Q: What does DFT-r2SCAN give for oxygen vacancy with incorporated sulfur near the interface between amorphous Al2O3 and the amorphous In3GaZn2O8 beneath it (z = 0.4 Å into amorphous Al2O3, with z = 0 at interface 1) (remark: one site in one model; a metastable level in HSE06; the passivant doesn't stay bonded at the defect; its depth differs with its charge; the same calculation in HSE06 missed its lab check)?
A: The +4/+3 CTL referenced to the VBM of amorphous In3GaZn2O8 is 0.94 eV.

Task: estimate the DFT-HSE06 result for a single oxygen vacancy flanked by 2 N that substitute for 2 O, near the interface of amorphous HfO2 on amorphous In3GaZn2O8 (z = 0.1 Å into amorphous HfO2, with z = 0 at interface 1) (remark: one site in one model; the glass itself may hold the carrier; the defect moves or rebonds away from this site; an unsure charge correction; this method missed its lab check).
Answer: +4/+3 CTL referenced to the VBM of amorphous In3GaZn2O8 1.32 eV